First-principles data

compound & symmetry & system & theory & remark & result \\
\hline
amorphous In-Ga-Zn-O (In:Ga:Zn = 2:1:3) & - & In atom (bonded to 6 O at 2.13 to 2.41 Å), defect-free, quenched sample 6 & r2SCAN with semicore states & such values missed their lab check, which had only other elements; a learned potential made the glass & ¹¹⁵In quadrupole coupling C_Q (eQV_zz/h) 226 MHz \\
cubic elemental rhodium & Fm-3m & self-supporting film (orientation (111), thickness 3.08 nm), 14 atomic layers, with 8 H atoms/nm² adsorbed in an ordered layer on the top face & r²SCAN & magnetic here, unlike the bulk, perhaps spuriously & optimized spacing between layers 1 and 2, counted from the top surface 2.186 Å; optimized spacing between layers 2 and 3, counted from the top surface 2.183 Å; optimized spacing between layers 3 and 4, counted from the top surface 2.200 Å \\
amorphous In-Ga-Zn oxide (In:Ga:Zn = 10:1:1) & - & In atom (with a share of the trapped electrons; neighbours O at 2.11, 2.14, 2.26 and 2.27 Å; nearest metal In at 3.11 Å; 1.75 Å from the defect) at an O vacancy with one H 3.1 Å away (charge -1; as H on metal; the missing O was bonded to 4 In; the metals nearest to the vacant site are In at 1.7 Å, In at 1.9 Å, In at 2.2 Å, In at 3.1 Å and In at 3.7 Å) & LAK on r2SCAN geometries & such values missed their lab check, which had only other elements; a learned potential made the glass; it may ionize in a larger cell; metals trap two of the electrons, and in HSE06 such forms are almost never as stable as charge +1 & ¹¹⁵In quadrupole coupling C_Q (eQV_zz/h) 320 MHz; asymmetry parameter of the nuclear quadrupole interaction 0.80 \\
amorphous In-Ga-Zn-O (In:Ga:Zn = 4:2:3) & - & metal with a share of the trapped electrons at an O vacancy holding one H (charge -1; with two electrons trapped on metals) & r²SCAN & such values missed their lab check, which had only other elements; a learned potential made the glass; most sites may ionize in a larger cell; some sites include a lasting rearrangement of the glass; most sites are probably less stable than at charge +1 & unsigned ¹¹⁵In QCC (C_Q), avg. of 27 In sites 247 MHz; ¹¹⁵In C_Q magnitude (min. of 27 In sites) 117 MHz; magnitude of the ¹¹⁵In NQCC C_Q, highest of 27 In-occupied sites 454 MHz; standard deviation (1σ) of the magnitude of the ¹¹⁵In quadrupolar coupling constant C_Q over 27 In sites 73 MHz; mean absolute nuclear quadrupole coupling constant C_Q of indium-115 across the 9 sites with 3 bonded oxygen neighbours 271 MHz \\
w-aluminium nitride & - & complex of a H interstitial and a Zr-for-Al substitution, charge -1, spin 1/2, about Cs symmetry, nucleus: N with 4 Al at 1.83 to 1.92 Å, 3.63 Å from the atom with the most spin & HSE06 & - & ¹⁴N Fermi contact hyperfine constant 10.4 MHz; axial part b of the ¹⁴N hyperfine interaction (A∥ = a_iso + 2b) 0.85 MHz; ¹⁴N nuclear quadrupole coupling constant -0.81 MHz; nuclear quadrupole coupling asymmetry η 0.07; integrated spin magnetization in the atom's Voronoi volume 0.021 electrons; s contribution to the site's PAW-sphere spin magnetisation 0.003 electrons \\
alpha-Al2O3 & R-3c & Hf on Al's site, charge -1, no free-carrier scattering, averaged over directions & HSE06 (partly with r2SCAN force constants) + T-matrix and Boltzmann transport & the same calculation in r2SCAN missed its lab check on dopants that give free carriers; the defect's scattering is probably a little low; may not be converged in the phonon mesh & defect concentration for a 10% reduction in lattice thermal conductivity at room temperature 1e+19 cm⁻³; defect concentration for a 50% reduction in lattice thermal conductivity at room temperature 1.8e+20 cm⁻³ \\
amorphous In-Ga-Zn oxide (In:Ga:Zn = 1:1:4) & - & O atom (bonded to 1 In, 1 Ga and 2 Zn; 3.42 Å from the defect) at interstitial H (charge +1; as a hydroxyl; nearest metals Zn at 2.3 Å, Ga at 2.4 Å, Zn at 2.5 Å, Ga at 2.6 Å and Zn at 3.1 Å) & r²SCAN & not checked against measurements; a learned potential made the glass; includes a lasting rearrangement of the glass; without the cell's charged background, about 0.2 eV higher per unit of positive charge; with the core hole its sign may differ & initial-state O 1s core-level shift (CLS) from the mean O binding energy in the defect-free film 0.26 eV; initial-state O 1s core-level shift (CLS) from the same atom's binding energy in the pristine structure -0.17 eV \\
cyclo[CH2CH2CH2CH2CH2]* dissociating to cyclo[CH2CH2CH2CH2CH]* + H* on the θ-phase CuAl2(101) surface with Al/Cu termination & - & - & r2SCAN+rVV10//rev-vdW-DF2 & the same calculation in rev-vdW-DF2 missed its lab check & energy barrier for the surface reaction from the adsorbed initial state 1.39 eV; energy of the activated complex relative to the reactant in the gas phase 1.01 eV \\
cubic zinc telluride & F-43m & vanadium-for-Zn substitution & HSE06 & - & V–Te nearest-neighbour bond length for charge +1 2.63 Å; off-centre displacement of the V atom at charge +1 0.08 Å; V–Te nearest-neighbour bond length for charge 0 2.69 Å; off-centre displacement of the V atom at charge 0 0.13 Å; V–Te nearest-neighbour bond length for charge -1 2.67 Å; off-centre displacement of the V atom at charge -1 0.10 Å \\
aqueous conversion of [SnI(H2O)5]⁺ (pentagonal pyramidal, singlet) to [SnI(H2O)3]⁺ (seesaw, singlet) & - & balanced by liquid water & r2SCAN-D4/SMD//B3LYP-D4 with no outer waters & not checked against measurements; a structure keeps a stray imaginary mode & ΔG°(25 °C) -16.5 kJ mol⁻¹ \\
amorphous Al2O3 film on amorphous InGaZnO4 & - & O vacancy (charge +2; 3.9 Å into the amorphous InGaZnO4 from the interface; nearest its centre are O at 1.7 Å, Ga at 1.8 Å and O at 1.8 Å) in a stack & PBEsol on HSE06 geometries & atoms' shifts narrowly missed their lab check; one small model of the interface; includes a wider rearrangement of the stack; an unsure alignment & initial-state O 1s XPS shift produced by the defect at a single atomic site 1.7 Å from its center -0.32 eV; initial-state Ga 2p XPS shift produced by the defect at a single atomic site 1.8 Å from its center 0.02 eV; initial-state O 1s XPS shift produced by the defect at a single atomic site 1.8 Å from its center 0.37 eV; initial-state Zn 2p XPS shift produced by the defect at a single atomic site 1.9 Å from its center 0.14 eV; initial-state O 1s XPS shift produced by the defect at a single atomic site 2.1 Å from its center 0.80 eV; initial-state Ga 2p XPS shift produced by the defect at a single atomic site 2.4 Å from its center -0.06 eV \\
SiH2Cl2 on the CH3-modified TaSi2(10-12) slab (silicon termination, initial CH3 surface density 7.9 per nm²) & - & 1.53 nm² cell & rev-vdW-DF2 & this method missed its lab check on clean surfaces; the surface itself rearranges; an adsorbed state may be short-lived; it may split as it lands; the layer has a lower arrangement that the search missed & adsorption energy ΔE_ads (exothermic negative) -0.38 eV \\
fluorinated monoclinic HfO2(001), with 7.6 bridging F per nm² & - & F atom (bonded to C; F-C 1.31 Å; one of 2 alike) of intact adsorbed hexafluoroacetylacetone (enol), coverage 0.95 per nm² & r2SCAN ΔSCF on r2SCAN+rVV10 geometries & its lab check passed, but had no case like this; one of several forms of this termination; the surface is metastable, as it has a lower form; at best metastable, as a reacted form is lower & binding energy E_b of the fluorine 1s level with respect to the vacuum level of the surface without adsorbates (calibrated to one measured line) 694.31 eV \\
amorphous gallium zinc oxide with an atomic Ga:Zn ratio of 1:2 & - & O atom (bonded to 2 Ga and 1 Zn at 1.89 to 1.97 Å), defect-free, quenched sample 5 & LAK on r2SCAN geometries & such values missed their lab check; a learned potential made the glass & ¹⁷O QCC (C_Q) 3.87 MHz \\
Mo3Al & Pm-3n & Zn migration by the vacancy mechanism, on Mo's site, paired with a vacancy of Mo & r²SCAN & - & Bader atomic charge of zinc in the transition-state configuration -0.43 e; Zn magnetic moment at the saddle point 0 μB; V_rel (saddle point) -0.8 Å^3; minimum Zn-Al distance at the transition state 2.56 Å; minimum Zn-Mo distance at the transition state 2.56 Å \\
amorphous gallium zinc oxide with an atomic Ga:Zn ratio of 5:1 & - & O atom (bonded to 3 Ga; 3.12 Å from the defect) at interstitial H (charge +1; as a hydroxyl; nearest metals Ga at 2.3 Å, Ga at 2.4 Å, Ga at 2.5 Å, Ga at 2.6 Å and Ga at 3.4 Å) & HSE06 on r2SCAN geometries & such values missed their lab check; a learned potential made the glass; includes a lasting rearrangement of the glass & ¹⁷O QCC (C_Q) 5.42 MHz \\